When the gas-phase dissociative electron attachment e⁻ + SiCl2(NEtMe) → SiCl2⁻ + NEtMe is calculated with CCSD(T)//ωB97X-D3(BJ) (remark: not checked against measurements), the thermochemical threshold energy at 0 K is 1.12 eV.
We ran r2SCAN on r2SCAN+rVV10 geometries on a Cl atom (in Cl3W; bonded to W; one of 2 alike) of reacted WCl5 (split into Cl3W (on Al and Ru) and 2 × Cl (on Al and Ru)) on bare RuAl(110) surface (surface concentration Γ = 1.00 nm⁻²) (remark: other products may be lower) and found that its Bader charge of Cl (ground state) is -0.51 e, its Bader charge of Cl (with the core hole, counting its charge) is 0.03 e, its adsorbate's gain of Bader electrons with the core hole (which overstates the charge transfer) is 0.84 and its range of the initial-state Cl 2p3/2 shifts over the like atoms (highest less lowest) is 0.14 eV.
When scission of SiH3F* into SiH2F* and H* on the (100) face of the δ phase of Ni2Si terminated by Ni (axes b < a < c) is calculated with r2SCAN+rVV10//rev-vdW-DF2 (remark: the same calculation in rev-vdW-DF2 missed its lab check; it probably has a faster way to split), the activation barrier from the adsorbed reactant is 0.23 eV and the energy of the transition state relative to the gas-phase reactant is -1.90 eV.
We ran CCSD(T)//ωB97X-D3(BJ) on the gas-phase dissociative electron attachment e⁻ + Co(CO)2(NO) → Co(CO)2 + NO⁻ (remark: not checked against measurements; some of this molecule's thresholds have a large triples correction) and found that its thermochemical threshold energy at 0 K is 1.74 eV.
When an O atom (bonded to 1 In, 2 Ga and 1 Zn; 3.29 Å from the defect) at an O vacancy (charge 0; the missing O was bonded to 2 In, 1 Ga and 1 Zn; nearest metals Zn at 1.5 Å, Ga at 1.6 Å, In at 2.3 Å, In at 2.6 Å and Zn at 3.8 Å) in a-InGaZnO4 (low density, 5.53 g/cc) is calculated with r2SCAN (remark: not checked against measurements; a learned potential made the glass; with the core hole its sign may differ), the initial-state O 1s binding-energy shift (relative to its element's mean in the defect-free film) is -0.02 eV and the initial-state O 1s binding-energy shift (relative to the same atom without the defect) is -0.20 eV.
We ran harmonic transition-state theory on optB88-vdW//rev-vdW-DF2 on MoCl4(ads) → MoCl3(ads) + Cl(ads) on Mo(110) at a H precoverage of 10.7 nm⁻² (slab cell with a surface area of 1.12 nm²) (remark: the same calculation in rev-vdW-DF2 missed its lab check on clean surfaces' barriers; may be too fast, as any rise to the separated fragments isn't counted) and found that its log10 of the reaction probability per collision from the gas (300 °C, if the layer doesn't block it) is 0.0.
When the gas-phase reaction InH2(SMe) → InH + MeSH is calculated with transition-state theory on CCSD(T)//PBE0-D3(BJ) (remark: not checked against measurements), the log10 of the high-pressure rate constant in s⁻¹ (200 °C) is -7.0, the log10 of the high-pressure rate constant in s⁻¹ (300 °C) is -3.4 and the log10 of the high-pressure rate constant in s⁻¹ (400 °C) is -0.9.
We ran r2SCAN with semicore states on a Ga atom (bonded to 4 O at 1.80 to 1.91 Å) in amorphous Ga2O3 (no defects, quench #2) (remark: such values missed their lab check; a learned potential made the glass) and found that its quadrupole coupling C_Q of ⁷¹Ga is -28.7 MHz.
When gaseous SiMe3(acac)⁺ (doublet, in loosely held pieces, cation of: (acetylacetonato)trimethylsilane) is calculated with ωB97X-D3(BJ), the shortest Si-C distance is 1.829 Å and the shortest Si-O distance is 1.704 Å.
When bcc W(100) under a thin melt-quenched WO3 layer (layer of 45 atoms per nm², mean of 2 samples, 161 Å² surface cell) is calculated with LAK + Boltzmann transport (remark: the same calculation in r2SCAN missed its lab check; a learned potential made the layer; the bare face reconstructs in this cell; a lower electronic state was found but not used), the diffuseness 1 - p of electron scattering (share of drift momentum lost, 0 if specular) is 0.818 and the added resistivity times thickness per surface of a thick film is 18.75 μΩ cm nm.
We ran PBEsol ΔSCF on r2SCAN geometries on a H–F defect pair (H_i–F_O) in anatase O2Ti (charge +2, atom: Ti with 5 O at 1.87 to 1.94 Å and 1 F at 2.22 Å, 2.2 Å from the defect) (remark: such values missed their lab check, which had only other elements) and found that its core-level Ti 2p binding-energy shift (relative to the perfect crystal) is 0.21 eV.
We ran ωB97M-V/SMD//B3LYP-D4 on the aqueous Si-N bond-breaking etch reaction between two HF molecules and the Si(NH2)3-N(SiH3)2 cluster model of SiN_x (associative mechanism, 3 additional explicit waters, preformed etchant complex at 1 mol/L) (remark: this method missed its lab check) and found that its electronic energy of the reactant complex relative to the separated reactants is -66.1 kJ/mol, its electronic energy of the first transition state relative to the separated reactants (Si-F forms) is -61.1 kJ/mol, its electronic energy of the first intermediate relative to the separated reactants (adduct) is -113.5 kJ/mol, its electronic energy of the second transition state relative to the separated reactants (2 H transfers) is -96.7 kJ/mol, its electronic energy of the second intermediate relative to the separated reactants (adduct) is -145.2 kJ/mol and its electronic energy of the third transition state relative to the separated reactants (Si-F forms) is -134.3 kJ/mol.
When N at the symmetric tilt GB in hcp Ru with boundary plane (10-12) and tilt axis [1-210] (interstitial occupancy, solute areal density of 2.92×10¹⁴ cm⁻²) is calculated with r2SCAN + Landauer transport (remark: this method missed its lab check on pure metals' clean boundaries; may not be converged), the specific resistance added to the clean boundary's is -0.018 fΩ m², the specific resistance is 0.526 fΩ m², the mean electron reflection probability is 47.8 % and the Landauer conductance per area is 0.9078 ×10¹⁵ S/m².
We ran ωB97M-V//r2SCAN+rVV10 on HF adsorbed on silicon (100)-(2×1) terminated with one Cl per dimer atom (adsorbed without dissociation, 0.85/nm²) (remark: not checked against measurements) and found that its adsorption energy (negative if bound) is -0.30 eV.
When BCl3 adsorbed on fluorinated monoclinic HfO2(-111), with 18.3 F per nm² (coverage 0.76 per nm², intact) is calculated with HSE06-D3//r2SCAN+rVV10 (remark: not checked against measurements; the surface is metastable, as it has a lower form), the adsorption energy (negative if bound) is -0.51 eV.
When (benzene)(1,3-cyclohexadiene)ruthenium adsorbed on amorphous Ta2O5 surface with an OH density of 4.7 nm⁻² (in-plane cell area 1.27 nm²) is calculated with rev-vdW-DF2//r2SCAN+rVV10 (remark: not checked against measurements; one patch of a glass that a learned potential made; the slab has a lower form), the molecular adsorption energy (negative if bound) is -1.07 eV.